{"formula": "trigonal Ga₂CS", "sg": "No. 156", "xc": "PET-OMat-S (machine-learned potential)", "isotropic shear modulus μ (Hill approximation) [GPa]": 49.47, "VRH-averaged elastic modulus E [GPa]": 122.0, "elastic stiffness constant C11 [GPa]": 196.4, "elastic stiffness constant C12 [GPa]": 53.45, "elastic stiffness constant C13 [GPa]": 24.26, "elastic stiffness constant C33 [GPa]": 118.3}
{"formula": "trigonal Co₃ZnSi₅", "sg": "No. 156", "case": "+2.4% biaxial strain parallel to (0001)", "xc": "PBE", "strain perpendicular to the (0001) plane [%]": -2.526}